Calculated properties

| compound | case | method | remark | minimum Ta–Ta distance within the cluster [Å] | nearest-neighbor distance to a surface O atom [Å] | cluster net charge from Bader analysis [e] | total Hirshfeld spin moment of the cluster [Bohr magnetons] | cluster–substrate binding energy excluding the relaxation of the detached cluster (positive = bound) [eV] |
|---|---|---|---|---|---|---|---|---|
| Ta_5/SiO2(101) (α-cristobalite, 2.4 OSiMe3 nm⁻², 2.4 OH nm⁻²) | most stable isomer not lying flat on the surface | r²SCAN+rVV10 | may include a change of the surface itself; an atom lies within the surface | 2.50 | 2.10 | 1.28 | 1.0 | 2.71 |